Calculated properties

cubic Li2AgSn (space group #216) | r²SCAN | density of states within about 0.2 eV of the Fermi energy: 0.258 states/eV per atom | average Fermi velocity: 10.37 10⁵ m/s